Computed values

[r²SCAN] H_i in low-density a-InGaZnO4 (ρ = 4.75 g/cm³), 168-atom model no. 2, EF = E_CBM, chemical potential from ½H2 (remark: a learned potential made the glass; the activation energy is too high, to judge by measurements): E_form,min + E_mig (long-range), charge +1 = 0.53 eV
[DD-r2SCAN] HZO (Pc), vacancy–H defect pair (Vac_O–H_i), ordered alloy, ground-state structure in each charge state (remark: the supercell may bias an open shell's anisotropy; not checked against measurements): slope of defect formation energy vs. (001) biaxial tensile strain, charge state -2, Fermi level at VBM = 71 meV/%, strain sensitivity of the charged-state formation energy at the VBM, q = -2, uniaxial tensile stress along [100], signed per unit tensile strain = 53 meV/%
[transition-state theory on HSE06-D3(BJ)//r2SCAN+rVV10] H-covered Si(001)-2×1, reaction Si2H6(g) + H* → Si2H5* + H2(g) (exchange with a surface group; the molecule's Si atom gives one of its own H atoms to the leaving group, and takes the surface's) at a surface Ge atom next to Si, 2.36 nm² cell (remark: not checked against measurements): log10 of the rate in s⁻¹ per unoccupied site for gas-phase reactant at 1 Torr crossing the barrier at 400 °C = -9.4, log10 of the rate in s⁻¹ per unoccupied site for gas-phase reactant at 1 Torr crossing the barrier at 600 °C = -6.4, log10 of the rate in s⁻¹ per unoccupied site for gas-phase reactant at 1 Torr crossing the barrier at 800 °C = -4.4, log10 of the rate in s⁻¹ per unoccupied site for gas-phase reactant at 1 Torr crossing the barrier at 1000 °C = -3.0, common logarithm of the rate constant in s⁻¹ for the adsorbed reactant to cross the barrier at 400 °C = -2.4, common logarithm of the rate constant in s⁻¹ for the adsorbed reactant to cross the barrier at 600 °C = 1.4
[transition-state theory on rev-vdW-DF2//r2SCAN+rVV10] bare (110) face of molybdenum, MoCl5 adsorbed on a full inhibitor layer of isopropanol (bound by iPrOH → C3H7O* + ½ H2; 3.9 per nm²), 1.54 nm² periodic slab model (remark: not checked against measurements; the inhibitors move aside, over an unknown barrier; with estimated vibrations): activation energy for molecular desorption from the Arrhenius equation at 400 °C = 4.23 eV, 250 °C rate constant for desorption as the intact molecule, as log10(k/s⁻¹) = -22.8, 400 °C rate constant for desorption as the intact molecule, as log10(k/s⁻¹) = -13.6, 550 °C rate constant for desorption as the intact molecule, as log10(k/s⁻¹) = -7.9
[a mean-field microkinetic model on rev-vdW-DF2 (worse than guessing on published processes)] thermal ALD, film: Mo3Si, starting surface: Mo3Si(110), Si-terminated, pulse sequence: MoF5, SiCl4, H2, doses: 10 Pa for 2 s then 100 Pa for 10 s then 100 Pa for 10 s, with 5 s purges (remark: this model missed its lab check; growth from the precursor alone may be false; saturation is unsure, as dense layers rebuild the surface; no growth of Mo3Si; that may be false, as this functional puts deposition too far uphill): net Mo growth per cycle at 200 °C = 0.00 atoms/nm², net Si growth per cycle at 200 °C = 0.00 atoms/nm², net Mo growth per cycle at 300 °C = 0.14 atoms/nm², net Si growth per cycle at 300 °C = 0.00 atoms/nm²
[r2SCAN-D4/SMD//B3LYP-D4] Ge–Si bond cleavage in Ge(SiH3)F2-SiH3 (a cluster model of SiGe) by F⁻ in aqueous solution, with 3 extra explicit water molecules and 1 M etchant, via an associative route (remark: this method missed its lab check): ΔG of the reactant complex vs. separated reactants (25 °C) = 22.7 kJ mol⁻¹, ΔG‡(TS1) vs. separated reactants (Ge–F formation, 25 °C) = 35.3 kJ mol⁻¹, G_rel of the 1st intermediate (adduct, T = 25 °C, referenced to separated reactants) = 4.6 kJ mol⁻¹, ΔG_TS2 relative to the free reactants (Ge-O bond forming, T = 25 °C) = 57.4 kJ mol⁻¹, Gibbs free energy of the second intermediate (adduct) relative to the separated reactants at 25 °C = 52.9 kJ mol⁻¹, ΔG‡ for Ge-Si bond cleavage via TS3 measured from the separated reactants at 25 °C = 124.8 kJ mol⁻¹
[r²SCAN] amorphous form of In2O3, O atom (bonded to 4 In; 2.48 Å from the defect) at an O vacancy (charge +2; the missing O was bonded to 4 In; nearest metals In at 2.0 Å, In at 2.4 Å, In at 2.5 Å, In at 2.7 Å and In at 3.2 Å) (remark: not checked against measurements; a learned potential made the glass; includes a lasting rearrangement of the glass; without the cell's charged background, about 0.2 eV higher per unit of positive charge; with the core hole its sign may differ): initial-state O 1s core-level shift (CLS) from the mean O binding energy in the defect-free film = 0.44 eV, O 1s binding energy shift without final-state effects, relative to the same atom in the absence of the defect = 0.73 eV
[LDA] Pca21-phase Hf0.5Zr0.5O2 doped with 6.25% La and 3.12% Ti (cation-site basis) and containing 1.56% compensating O vacancies (O-site basis), 0 GPa, Zr15Hf14La2TiO63 quasirandom supercell, single configuration, single domain, 1-axis on the long axis, 3-axis on the polarization vector as defined from cubic fluorite (remark: not checked against measurements): stiffness tensor element c11 = 370 GPa, stiffness tensor element c22 = 375 GPa, stiffness tensor element c33 = 362 GPa, stiffness tensor element c23 = 130 GPa, stiffness tensor element c13 = 126 GPa, stiffness tensor element c12 = 153 GPa
[RPBE//rev-vdW-DF2] adsorbed CH2 on the Mo–Si-terminated t-MoSi2(110) surface (t = tetragonal) (remark: the same calculation in rev-vdW-DF2 missed its lab check): formation energy w.r.t. CH4(g) + H2(g) = 1.05 eV
[transition-state theory on HSE06-D3(BJ)//r2SCAN+rVV10] a-Si3N4 with 4.3 NH2/nm² and 4.3 NH/nm², reaction N-H* + Ru(EtCp)2 → N-Ru(EtCp)* + EtCpH (Ru(EtCp)2 = bis(ethylcyclopentadienyl)ruthenium), supercell area 1.16 nm², p_gas = 10 Pa (remark: r2SCAN+rVV10 missed its lab check on sticking probabilities; a higher saddle may lie on the way; a lower path may exist; crowded by its periodic images; its edge-sharing tetrahedra may be unusually reactive; one patch of a glass that a learned potential made; the slab has a lower form): Arrhenius activation energy for reaction from the adsorbed state (250 °C) = 2.59 eV, log10 k_fwd (k_fwd in s⁻¹, adsorbed reactant) at 250 °C = -12.7
[a collision-limit estimate on r2SCAN-D4//PBE0-D3(BJ)] gas-phase reaction Ta(NEt)(OiPr)3 → Ta(NEt)(OiPr)2 + OiPr (remark: not checked against measurements): log10 of the upper-bound first-order rate constant (s⁻¹) in the high-pressure limit at 200 °C = -30.4, log10 of the upper-bound first-order rate constant (s⁻¹) in the high-pressure limit at 300 °C = -21.4, log10 of the upper-bound first-order rate constant (s⁻¹) in the high-pressure limit at 400 °C = -15.0
[RPBE//rev-vdW-DF2] Al/Ni-terminated NiAl(110): Al(Me-amd)(CH3)2* -> Al(CH3)2* + Me-amd*, Me-amd: N,N'-dimethylacetamidinate: ETS relative to the gas-phase reactant = 0.71 eV